Simulation summary

Formula, Case, Functional, Remark, Result
gas-phase fragmentation of the MoSF⁻ anion to F⁻ and neutral MoS, -, ωB97M-V//ωB97X-D3(BJ), not checked against measurements; a ground state's spin is unsure, 0 K dissociation energy 4.04 eV
a free-standing (010) film of 12 cation layers cut from polar orthorhombic (Pca21) HfO2, "polar axis c, bare", r²SCAN+rVV10, not checked against measurements; the k-mesh can miss a band edge, IP (average of both sides) 7.44 eV; electron affinity referenced to the mean vacuum level of the two surfaces 3.11 eV; theoretical band-gap energy (counting any surface states) 4.33 eV
non-resonant production of the fragment ion pair La⁺ + NH2⁻ by electron impact on gaseous La(NH2), -, B2GP-PLYP-D3(BJ)//ωB97X-D3(BJ), not checked against measurements; an atom's spin-orbit lowering may be too small, minimum energy thermochemically required for the reaction at 0 K 9.04 eV
"slab model of the tetragonal Hf0.5Zr0.5O2 (112) surface (P42/nmc, free-standing, 8 cation layers)", "indexed with a = 3.6 Å, b = 3.6 Å, c = 5.2 Å, Hf and Zr on alternating planes, each surface with 3 added O in peroxide form per 37 Å²", r²SCAN+rVV10, not checked against measurements; it may have no barrier to the lower form; only metastable, "average net cation charge from Bader analysis in cation layer 1, counted from the termination with the higher vacuum level 2.63 e; average net cation charge from Bader analysis in cation layer 2, counted from the termination with the higher vacuum level 2.64 e; average net cation charge from Bader analysis in cation layer 3, counted from the termination with the higher vacuum level 2.70 e; average net cation charge from Bader analysis in cation layer 4, counted from the termination with the higher vacuum level 2.67 e; average net cation charge from Bader analysis in cation layer 5, counted from the termination with the higher vacuum level 2.67 e; average net cation charge from Bader analysis in cation layer 6, counted from the termination with the higher vacuum level 2.70 e"
gas-phase dissociative ionization e⁻ + Sn(OH)(OiPr) → Sn(OiPr)⁺ + OH + 2 e⁻, -, PBE0-D3(BJ)//ωB97X-D3(BJ), not checked against measurements, minimum energy thermochemically required for the reaction at 0 K 10.29 eV
fcc Ir Σ11 (113)[1-10] symmetric tilt GB with H at the boundary, "interstitial solute, N/A = 1.17 nm⁻²", r²SCAN + Landauer transport, this method missed its lab check on pure metals' clean boundaries; may not be converged, ΔRA relative to the clean boundary 0.003 fΩ m²; RA product 0.288 fΩ m²; mean electron reflectivity 37.0 %; Landauer conductance per unit cross-sectional area 1.284 ×10¹⁵ S/m²
Ga2O3 with an amorphous structure, "Ga atom (neighbours O at 1.91, 1.98, 2.01, 2.03 and 2.29 Å; nearest metal Ga at 2.81 Å; 1.71 Å from the defect) with the most spin in its sphere at an O vacancy (charge +1; the missing O was bonded to 3 Ga; nearest metals Ga at 1.7 Å, Ga at 2.0 Å, Ga at 2.8 Å, Ga at 3.1 Å and Ga at 3.4 Å)", HSE06 on r²SCAN geometries, a learned potential made the glass; it may ionize in a larger cell; this form is never the stable one in HSE06, Ns↑ − Ns↓ in the atom's PAW sphere 0.092 electrons; spin-up minus spin-down p occupancy of the atom's PAW sphere 0.053 electrons; local d spin magnetization in the PAW sphere 0.008 electrons
reaction AlCl* → Al* + Cl* on Al/Ni-terminated NiAl(110) precovered with 10.7 O per nm², slab area 0.94 × 10⁻¹⁴ cm² per cell, optB88-vdW//rev-vdW-DF2, this method puts whole depositions too far uphill; the surface itself rearranges, "reaction energy E_rxn, non-interacting separate adsorbates 1.52 eV"